We ran HSE06 ΔSCF on r2SCAN+rVV10 geometries on a C atom (in C9H17N2Zr; bonded to H, 2 C and Zr; one of 5 alike) of the adsorbed product of the step O-H* + ZrCp(NMe2)3 → O-Zr(C5H5)(NMe2)2* + HNMe2 on hydroxylated monoclinic ZrO2(001), with 7.5 bridging OH per nm² (coverage 0.93 per nm²) (remark: not checked against measurements; the product may have lower forms) and found that its C 1s CLS vs. gaseous ZrCp(NMe2)3 (C bonded to H, 2 C and Zr) is -0.35 eV.
When a C atom (bonded to 2 O and C, and to Si of the surface) of intact adsorbed acetic acid on clean Si(111)(2×2), adatom–rest-atom model (areal coverage of 0.65 per square nanometer) is calculated with r2SCAN ΔSCF on r2SCAN+rVV10 geometries (remark: not checked against measurements; the real surface's full reconstruction is left out; at best metastable, as a reacted form is lower; a bond of the surface opens), the C 1s CLS vs. the C site with 2 O and one C as bonded neighbors in gas-phase AcOH is -3.31 eV, the initial-state C 1s CLS vs. C with 2 O and one C as nearest neighbors in AcOH vapor is 0.07 eV and the C 1s final-state shift vs. C with 2 O and one C as nearest neighbors in AcOH vapor is -3.38 eV.
When a C atom (in a molecule with no bond to the surface; bonded to 3 H and N; one of 4 alike) of intact adsorbed W(NtBu)2(NMe2)2 on α-cristobalite SiO2(101) surface with 4.9 single silanol groups per nm² (areal coverage of 0.61 per square nanometer) is calculated with r2SCAN ΔSCF on r2SCAN+rVV10 geometries (remark: not checked against measurements), the ΔBE C 1s (ref. C bonded to 3 H and N in gaseous W(NtBu)2(NMe2)2) is -0.01 eV, the initial-state part of the C 1s shift (relative to C bonded to 3 H and N in gaseous W(NtBu)2(NMe2)2) is 0.68 eV and the final-state (screening) part of the C 1s shift (relative to C bonded to 3 H and N in gaseous W(NtBu)2(NMe2)2) is -0.69 eV.
We ran PBEsol ΔSCF on r2SCAN+rVV10 geometries on a C atom (bonded to 3 H and N; C-N 1.50 Å; one of 2 alike) of intact adsorbed SiMe2(NMe2)2 on pristine monoclinic HfO2(001) (areal coverage of 0.95 per square nanometer) (remark: not checked against measurements; the surface is metastable, as it has a lower form; a bond of the surface opens) and found that its C 1s BE shift referenced to C attached to 3 H and one N in BDMADMS vapor is 0.18 eV.
When a C atom (in C12H31MoN4, which has no bond to the surface; bonded to 3 H and N; C-N 1.48 Å; one of 3 alike) of reacted Mo(NtBu)2(NMe2)2 (turned into C12H31MoN4 (with H from the slab, with no bond to the surface)) on Ru(0001)-(1×1)-H with H in all fcc hollows (areal coverage of 0.63 per square nanometer) is calculated with RPBE ΔSCF on r2SCAN+rVV10 geometries (remark: not checked against measurements; other products may be lower; a charge-transfer final state, so the main line may lie higher), the core-level C 1s binding-energy shift (relative to C bonded to 3 H and N in gaseous Mo(NtBu)2(NMe2)2, after adding the adsorbate-free surface's work function) is 0.72 eV.
We ran PBEsol ΔSCF on r2SCAN+rVV10 geometries on a C atom (in a molecule with no bond to the surface; bonded to 3 H and C; one of 2 alike) of intact adsorbed iPrOH on hydroxylated α-Al2O3(0001), with 15.3 bridging OH per nm² (coverage 0.73 per nm²) (remark: not checked against measurements) and found that its C 1s chemical shift with respect to C bonded to 3 H and C in isopropyl alcohol vapor, averaged over 2 atoms is -1.09 eV.
We ran PBEsol ΔSCF on r2SCAN+rVV10 geometries on a C atom (in a molecule with no bond to the surface; bonded to 3 H and C; one of 8 alike) of intact adsorbed Hf(NEt2)4 on Si3N4(0001) (β phase, NH2: 6.0 nm⁻², NH: 6.0 nm⁻²) (areal coverage of 0.67 per square nanometer) (remark: not checked against measurements) and found that its core-level C 1s binding-energy shift (relative to C bonded to 3 H and C in gaseous Hf(NEt2)4) is -0.82 eV.
When a C atom (bonded to 3 Si at 1.75 to 1.78 Å; 2.9 Å from the defect's centre; 1.0 Å into the 4H-SiC from the interface) at a C vacancy (charge 0; 2.2 Å into the 4H-SiC from the interface) in a stack of SiO2 film on (11-20)-oriented 4H-SiC is calculated with PBEsol ΔSCF on HSE06 geometries (remark: atoms' shifts narrowly missed their lab check; one small model of the interface; atoms move off their sites), the ΔEB(C 1s) relative to the mean EB inside the 4H-SiC without the defect is -1.83 eV, the initial-state C 1s CLS vs. the mean line of the defect-free 4H-SiC interior is -1.78 eV and the core-hole screening component of the carbon 1s XPS shift from the mean peak position inside the 4H-SiC without the defect is -0.05 eV.
We ran r2SCAN ΔSCF on r2SCAN+rVV10 geometries on a C atom (bonded to H and 2 C, and to 2 Mo of the surface; one of 2 alike) of intact adsorbed CpH on Mo(110) (clean surface) (areal coverage of 0.89 per square nanometer) (remark: not checked against measurements) and found that its core-level C 1s binding-energy shift (relative to C bonded to H and 2 C in gaseous CpH, C-C 1.35 to 1.49 Å, after adding the adsorbate-free surface's work function) is -1.06 eV, its initial-state part of the C 1s shift (relative to C bonded to H and 2 C in gaseous CpH, C-C 1.35 to 1.49 Å, after adding the adsorbate-free surface's work function) is 1.88 eV and its final-state (screening) part of the C 1s shift (relative to C bonded to H and 2 C in gaseous CpH, C-C 1.35 to 1.49 Å, after adding the adsorbate-free surface's work function) is -2.94 eV.
When a C atom (bonded to N and 3 C; C-N 1.49 Å, C-C 1.53 Å) of intact adsorbed SiH2(NHtBu)2 on clean NiSi(010) (Pnma setting, b the shortest axis) (areal coverage of 0.44 per square nanometer) is calculated with RPBE ΔSCF on r2SCAN+rVV10 geometries (remark: not checked against measurements; the thin slab distorts; the surface is metastable, as it has a lower form), the core-level C 1s binding-energy shift (relative to C bonded to N and 3 C in gaseous SiH2(NHtBu)2, after adding the adsorbate-free surface's work function) is -0.26 eV.
We ran PBEsol ΔSCF on r2SCAN+rVV10 geometries on a C atom (bonded to 3 H and C; C-C 1.52 Å) of intact adsorbed SiH3(NiPr2) on pristine GaN(10-10) (areal coverage of 1.01 per square nanometer) (remark: not checked against measurements; at best metastable, as a reacted form is lower) and found that its C 1s CLS vs. the C site with 3 H and one C as bonded neighbors in gas-phase SiH3(NiPr2) is -0.34 eV.
When a C atom (in CH3; bonded to 3 H, and to 3 Cu of the surface) of the adsorbed product of the step AlMe3 → AlMe2* + Me* on Cu(111) (clean surface) (areal coverage of 1.14 per square nanometer) is calculated with PBEsol ΔSCF on r2SCAN+rVV10 geometries (remark: not checked against measurements; the product may have lower forms), the vacuum-referenced C 1s BE shift (adsorbate-free substrate's work function added) from the vapor-phase AlMe3 value for C with bonds to 3 H and Al is -0.87 eV.